Calculated properties

1. SnCu2Au2Sb (I4mm): MACE-MPA-0 (machine-learned potential) C44 22.57 GPa, Voigt-Reuss-Hill Poisson ratio ν_VRH 0.376, polycrystalline longitudinal elastic wave velocity v_l 3.116 km/s, polycrystalline transverse sound velocity 1.388 km/s, elastic-constant Debye temperature T_D 174.6 K
2. PbTa2 (I4/mmm): vdW-DF3-opt1 density of electronic states g(E) within roughly 0.2 eV on either side of the Fermi level 0.428 states/eV per atom, average band velocity magnitude at E_F 5.239 10⁵ m/s
3. wolframite-type ScTaO4 (P2/c), -1% uniaxial strain along [100]: r²SCAN first-shell Sc bond distance (max.) 2.172 Å, mean transverse normal strain 0.400 %
4. Au8VNb (Cmmm): PET-OMat-S (machine-learned potential) volume per atom 17 A^3/atom
5. Ta2NiO6 (C2/m): vdW-DF (remark: doubtful: it includes the strain energy of another functional's geometry) E_f -2.5 eV/atom
6. PdSrP (P-6m2): r²SCAN lowest q = 0 optical phonon frequency ν_opt (minus sign if imaginary) 113.9 cm^-1
7. ZnMg2O3 (C2/m): HSE calculated lowest direct bandgap 5.327 eV
8. ThCr2Si2-type Rh2SrAs2: GGA-PBEsol density of electronic states g(E) within roughly 0.2 eV on either side of the Fermi level 0.635 states/eV per atom, Voigt–Reuss–Hill shear modulus 34.51 GPa, modulus of elasticity (Hill average) 91.36 GPa, C11 159.5 GPa, C12 68.87 GPa, C13 67.00 GPa